Simulation summary

formula	symmetry	system	theory	electron affinity [eV]
InGaNSb	Pmn21	(100) surface, 11.5 Å film	r2SCAN	4.3
RbScS₂(112̄0)	R3̄m, #166	7.6 Å film	TASK	1.4
Cs2SnCl3Br	I4mm	(100) surface, 8.2 Å film	HISS+SOC	2.3
BeCd₃S₂Te₂(112̄0)	R3m, #160	4.2 Å film	PBEsol	3.5
Pb₂CdSnSe₄(112̄0)	R3m, #160	6.3 Å film	LDA	4.7
K2ZnF4	I4/mmm	(001) surface, 13.0 Å film	HISS	0.5
ZrTi₂Sn₂S₁₀	C2/m, #12	two-dimensional (2D) nanosheet, 2 layers	rVV10	6.1
dehydroxylated pyrophyllite (Al2Si4O11)	P-1	sheet, 2 layers	vdW-DF-C09	2.4